Simulation summary

compound  symmetry  case  method  avg. 1NN radial relaxation around the defect (+ outward, − inward) [Å]  largest host-atom relaxation distance [Å]
Sc$_2$YN$_3$  P$\bar{3}$m1, No. 164  neutral Sc vacancy ($\mathrm{V_{Sc}}$), 24-atom supercell  DFT-PBEsol  0.146  0.154